According to DFT-HSE06, the (10-10) surface of hR24-WB3 [R-3m] (4.5 Å film) has a theoretical energy band gap of 0.0 eV.
According to r2SCAN+rVV10, Pb2Sn2S3Te(100) surface [P-1] (thickness t = 20.7 Å) (remark: doubtful: the cells may differ in a second way, such as a distortion that only some of them made, so their differences needn't come from the stated change) has a theoretical energy band gap of 0.2 eV.
According to DFT (LDA), the (100) surface of Mg4AgCu [I422] (9.7 Å film) has a theoretical energy band gap of 0.0 eV.
At the HISS level, PtTe5(100) surface [P2/m] (thickness t = 20.4 Å) shows a theoretical energy band gap of 0.0 eV.
At the HSEsol level, the (001) surface of CaAuBiSe3 [P21/m] (9.5 Å film) shows a theoretical energy band gap of 1.2 eV.
According to HISS, CoCrAs2 [Pmn21] has a theoretical energy band gap of 0.0 eV.
According to GW (G0W0@r2SCAN), Zr4S3OH4Br4 [R3m] has a theoretical energy band gap of 3.6 eV.
According to HISS+SOC, monoclinic fergusonite lutetium niobate has a theoretical energy band gap of 6.1 eV.